First-principles data

* gallium aluminum oxide (GaAlO3) (Cm, #8): DFT-r2SCAN mean radius of the first coordination shell around the oxygen site 1.841 Å
* AgAl2O3I (Cm, #8): DFT-r2SCAN mean radius of the first coordination shell around the oxygen site 2.021 Å